Computed values

We ran PBE0-D3(BJ)/SMD//B3LYP-D4 on the aqueous reaction Si(CH3)3(OSi(OH)3) + H3PO4 → Si(OH)(CH3)3 + Si(OH)3(OP(O)(OH)2) (undissociated molecules at 1 mol/L in pure water, no explicit solvent) (remark: checked against only a few measurements) and found that its G(products) − G(reactants) at 25 °C is 13.3 kJ/mol.

We ran LAK on r2SCAN geometries on a Ga atom (bonded to 6 O; 3.90 Å from the defect) at an O vacancy (charge +2; the missing O was bonded to 3 Ga; nearest metals Ga at 2.1 Å, Ga at 2.2 Å, Ga at 3.0 Å, Ga at 3.1 Å and Ga at 3.3 Å) in non-crystalline Ga2O3 (remark: such values missed their lab check; a learned potential made the glass) and found that its NQCC C_Q for Ga-71 is 9.1 MHz.

When polar orthorhombic (Pca21) Hf0.75Zr0.25O2 with Sc on 12.5% of the cation sites and compensating vacancies on 3.12% of the O sites (zero stress, one Hf21Zr7Sc4O62 special quasirandom structure (SQS)) is calculated with r²SCAN (remark: not checked against measurements), the ε∞ (mean) is 4.71.

When one monolayer of PbSnS2 in the SnS structure type, oriented with Sn,S above and Pb,S below (coherent polarization switching at fixed lattice, s = path length over all atoms) is calculated with r2SCAN+rVV10 (remark: not checked against measurements), the E_rel at s = 0.58 Å (reference: s = 0) is 13.2 meV per 4-atom cell, the E_rel at s = 0.67 Å (reference: s = 0) is 3.6 meV per 4-atom cell and the E_rel at s = 0.74 Å (reference: s = 0) is 0.0 meV per 4-atom cell.

When the point defect Fe_Zr in monoclinic ZrO2 [P2_1/c, No. 14] (charge state -1, 5 unpaired electrons, free-carrier scattering neglected, defect concentration 1 × 10²⁰ cm⁻³, directionally averaged) is calculated with PBEsol (partly with r2SCAN force constants) + T-matrix and Boltzmann transport (remark: the same calculation in r2SCAN missed its lab check on dopants that give free carriers; the defect's scattering is probably a little low; leaves out scattering by the defect's spin or reorientation; the host's anharmonic force constants fit less well than usual), the κL at 200 K is 13.8 W/mK, the κL at 400 K is 7.13 W/mK and the κL at 600 K is 5.05 W/mK.

When the reaction Bi (adatom) + Si (top layer) → Bi (top layer) + Si (adatom) (an adatom's exchange into the top layer) on clean Si0.75Ge0.25(001)-(2×1) surface of a layer commensurate with the silicon lattice (−1.0% in-plane strain) (2.36 nm² surface cell) is calculated with r2SCAN+rVV10 (remark: not checked against measurements; one random arrangement of the alloy), the energy barrier is 1.32 eV and the reverse activation energy is 1.39 eV.

We ran harmonic transition-state theory on optB88-vdW//rev-vdW-DF2 on the surface reaction CH3CH2C(O)CHCCCH* + O* ⟶ CH2CH2C(O)CHCCCH* + OH* on the Ir(100) slab (remark: the same calculation in rev-vdW-DF2 missed its lab check on barriers; a lower path, on which other bonds change too, may exist) and found that its log₁₀(k1/s⁻¹), forward step, per site with θ = 1 for each adsorbed reactant, T = 200 °C is -1.4, its log₁₀(k1/s⁻¹), forward step, per site with θ = 1 for each adsorbed reactant, T = 300 °C is 1.0, its log₁₀(k1/s⁻¹), forward step, per site with θ = 1 for each adsorbed reactant, T = 400 °C is 2.8 and its log10 of the reverse reaction rate per site in s⁻¹ at unit coverages and 300 °C is -1.2.

We ran RPBE ΔSCF on r2SCAN+rVV10 geometries on a C atom (bonded to H, 2 C and Ru; one of 5 alike) of intact adsorbed RuCpEt(CO)2 on bare TiN(100) (coverage 0.86 per nm²) (remark: not checked against measurements; the hole is probably overscreened in this small cell; a charge-transfer final state, so the main line may lie higher) and found that its core-level C 1s binding-energy shift (relative to C bonded to H, 2 C and Ru in gaseous RuCpEt(CO)2, after adding the adsorbate-free surface's work function) is -2.51 eV.

We ran transition-state theory on r2SCAN+rVV10 on the reaction Zr-O + H2 → Zr-H + H-O of one molecule with one Zr-O bond in glassy Zr2Al2O7 (one site selected for a low-lying product, d(Zr–O) = 2 Å, ∠Zr–O–Zr = 103° and 126° involving this bond, attacked Zr with 6 O neighbors, leaving O with 3 Zr) (remark: not checked against measurements; a learned potential made the glass; other bonds change too; the search is unsure in glasses with a metal; includes the molecule's move from another atom, where it may react more easily; the attacked bond doesn't fully break; no tunnelling or back reaction) and found that its log10(k/s⁻¹) at 400 °C, with the molecule already next to the bond is 9.1 and its log10(k/s⁻¹) at 900 °C, with the molecule already next to the bond is 10.7.

When one H2O molecule in glassy GeS2 (at rest in the lowest-energy site of one cell, centered 2.44 Å from the nearest atom of the pristine glass, shortest contact O–Ge 1.91 Å) is calculated with r2SCAN+rVV10 (remark: a learned potential made the glass; bonds of the glass change), the guest harm. vib. freq. (highest, glass fixed) is 2880 cm⁻¹, the 2nd highest harmonic frequency of the guest (host atoms fixed) is 2460 cm⁻¹, the 3rd highest guest harmonic frequency in the frozen-host approximation is 1520 cm⁻¹, the 4th highest harmonic frequency of the guest (host atoms fixed) is 890 cm⁻¹, the 5th highest harmonic frequency of the guest (host atoms fixed) is 760 cm⁻¹ and the 6th highest harmonic frequency of the guest (host atoms fixed) is 620 cm⁻¹.

When (110) cleavage of BeSe [F-43m, No. 216] (separated between two adjacent mixed Be–Se layers, originally 1.83 Å apart) is calculated with r²SCAN, the tensile stress across the cleavage plane when rigidly opened by 1.05 Å is 11.1 GPa, the tensile stress across the cleavage plane when rigidly opened by 1.4 Å is 7.14 GPa, the tensile stress across the cleavage plane when rigidly opened by 1.9 Å is 3.52 GPa, the tensile stress across the cleavage plane when rigidly opened by 2.6 Å is 1.27 GPa and the tensile stress across the cleavage plane when rigidly opened by 3.6 Å is 0.30 GPa.

When Ge3N4 [P6_3/m, No. 176] (β-Si3N4 prototype, sheared along [-12-10] on (0001), all other stresses zero) is calculated with r²SCAN (remark: this method missed its lab check), the theoretical shear strength normalised by the shear modulus is 0.220.

We ran HSE06 on r2SCAN geometries on an O atom (bonded to 3 In and 1 Zn; 2.78 Å from the defect) at an O vacancy (charge +2; the missing O was bonded to 5 Zn; nearest metals Zn at 2.0 Å, Zn at 2.1 Å, Zn at 2.1 Å, Zn at 2.5 Å and Zn at 2.5 Å) in amorphous InZnO_x (In/Zn = 1/2) (remark: such values missed their lab check; a learned potential made the glass; includes a lasting rearrangement of the glass; the sign means little, as η is near 1) and found that its ¹⁷O QCC (C_Q) is 2.34 MHz.

We ran HISS on the v_N-Ga_Al complex in AlN (total magnetic moment 1 μB for q = +2 and 0 μB for q = +1) (remark: such values missed their lab check) and found that its reorganisation energy λ for q = +2, starting at the q = +1 equilibrium geometry is 1.18 eV, its Huang–Rhys factor S for relaxation in charge state +2 from the geometry of charge state +1 is 37, its 1D effective phonon energy ħΩ, charge +2, +2/+1 CCD is 28 meV, its reorganisation energy λ for q = +1, starting at the q = +2 equilibrium geometry is 1.29 eV, its Huang–Rhys factor S for relaxation in charge state +1 from the geometry of charge state +2 is 34 and its 1D effective phonon energy ħΩ, charge +1, +2/+1 CCD is 34 meV.

We ran optB88-vdW//rev-vdW-DF2 on the reaction SiH2I2* → SiHI2* + H* on Si-terminated PtSi(011) (axes b < a < c) precovered with 10.1 F per nm² (surface cell area 1.58 nm²) (remark: the same calculation in rev-vdW-DF2 missed its lab check on clean surfaces' barriers; the layer has a lower arrangement that the search missed; the surface itself rearranges; counts from the reactant's rearranged layer; the top may be too high, as its layer is in a higher form than the reactant's; may include a further rebuilding of the surface; it binds differently on the clean surface) and found that its change in transition-state energy from the clean surface, with both energies relative to the gas is -0.03 eV.

When Mg migration by the interstitial mechanism in V2N [P-31m] is calculated with RPBE on r2SCAN geometries (remark: not checked against measurements), the migration barrier in all three dimensions is 0.97 eV, the highest saddle-point energy along the Mg diffusion path relative to bulk Mg is 7.55 eV, the true interstitial energy above the ground-state configuration on a host lattice site is 0.35 eV and the migration barrier for purely interstitial diffusion, without occupying a host lattice site is 0.62 eV.

When the H_i-La_Zr complex in zircon-type ZrSiO4 (charge +1, spin 1/2, about C1 symmetry, nucleus: La with 8 O at 2.29 to 2.58 Å, part of the defect, 2.58 Å from the atom with the most spin) is calculated with HSE06 (remark: this charge is never the stable one; the isotropic part lacks core polarization), the ¹³⁹La Fermi contact hyperfine coupling is -7.56 MHz and the ¹³⁹La dipolar hyperfine term A_dip (A∥ = A_iso + 2A_dip) is 20.5 MHz.

When an O atom (bonded to 2 Ga and 1 Zn; 3.02 Å from the defect) at interstitial H (charge -1; as H on metal; nearest metals Zn at 1.7 Å, Ga at 1.7 Å, Ga at 2.8 Å, Ga at 3.0 Å and Ga at 3.4 Å) in amorphous GaZnO_x (Ga/Zn = 2/1) is calculated with LAK on r2SCAN geometries (remark: such values missed their lab check; a learned potential made the glass; usually not the lowest form at this charge), the ¹⁷O QCC (C_Q) is 4.53 MHz.

When the reaction N-H* + N-Ta(NMe2)4* → (N)2Ta(NMe2)3* + HNMe2 (later ligand exchange; following N-H* + Ta(NMe2)5 → N-Ta(NMe2)4* + HNMe2; the grafted Ta is bonded to one NH of the surface) on NH2/NH-terminated β-Si3N4(0001) (6.0 and 6.0 nm⁻², respectively) (1.50 nm² supercell) is calculated with RPBE//r2SCAN+rVV10 (remark: not checked against measurements), the reaction energy to the separated products, at the best site found is -0.14 eV.

We ran PBE0-D3(BJ)//ωB97X-D3(BJ) on the gas-phase dissociation LaCp2(SiH3) → LaCp(SiH3) + Cp (remark: not checked against measurements) and found that its bond dissociation energy at 0 K is 4.31 eV.

We ran HSE06 on r2SCAN geometries on an In atom (bonded to 6 O at 2.13 to 2.40 Å) in amorphous In-Ga-Zn-O (In:Ga:Zn = 3:2:1) (pristine structure from quench run 7) (remark: such values missed their lab check, which had only other elements; a learned potential made the glass) and found that its indium-115 quadrupolar coupling C_Q is 126 MHz.

We ran HISS on H at an O vacancy near the interface of SiO2 with Si-strained Si0.75Ge0.25(001) (1.8 Å into the a-SiO2 from interface 1) (remark: one site in one model; its depth differs with its charge; not checked against measurements) and found that its H binding energy at fixed charge state q = 0 (free-atom reference, positive = bound) is 1.81 eV, its H removal energy referenced to the free atom at EF = (Ec + Ev)/2 of Si0.75Ge0.25 (positive if bound) is 1.81 eV and its H binding energy relative to the gas-phase atom (positive when bound, electron chemical potential at the Si0.75Ge0.25 CBM) is 1.86 eV.

We ran transition-state theory with Eckart tunneling on CCSD(T)//ωB97X-D3(BJ) on the protolytic elimination of HF from Nb(CH3O)F4 + CH3OH to form Nb(CH3O)2F3 in the gas phase (remark: the same calculation in ωB97M-V missed its lab check on rates; overstated, as the saddle lies below the reactants; its basis overbinds saddles with such heavy atoms, so the barrier is probably too low) and found that its log₁₀ of the second-order rate constant (cm³ molecule⁻¹ s⁻¹) in the infinite-pressure limit at 100 °C is -13.8, its log₁₀ of the second-order rate constant (cm³ molecule⁻¹ s⁻¹) in the infinite-pressure limit at 200 °C is -14.0, its log₁₀ of the second-order rate constant (cm³ molecule⁻¹ s⁻¹) in the infinite-pressure limit at 300 °C is -14.1 and its log₁₀ of the second-order rate constant (cm³ molecule⁻¹ s⁻¹) in the infinite-pressure limit at 400 °C is -14.1.

When SiO2 [P41212] (α-cristobalite structure, in shear on (010) along [100], other stresses relaxed) is calculated with r²SCAN, the interatomic distance of the most elongated Si-O neighbor pair at 17.5% applied shear strain is 1.616 Å, the interatomic distance of the most elongated Si-O neighbor pair at 21% applied shear strain is 1.618 Å, the interatomic distance of the most elongated Si-O neighbor pair at 24.5% applied shear strain is 1.620 Å, the interatomic distance of the most elongated Si-O neighbor pair at 28% applied shear strain is 1.623 Å, the interatomic distance of the most elongated Si-O neighbor pair at 31.5% applied shear strain is 1.626 Å and the interatomic distance of the most elongated Si-O neighbor pair at 35% applied shear strain is 1.629 Å.